Calculated properties

r2SCAN meta-GGA predicts that tetragonal PbVO3 has a bulk modulus B_0 of 65 GPa. r2SCAN meta-GGA gives ScTi5N6 (No. 12) a cell volume per atom of 9.7 Å³/atom. r²SCAN+rVV10 gives In2Ge3Bi2 (No. 58) a cell volume per atom of 26.9 Å³/atom. anisotropic Eliashberg theory in r²SCAN gives Er3Pd2CuIn3 (P-62m) an anisotropic Eliashberg T_c (r2SCAN, with any spin-orbit correction) of 0.6 K.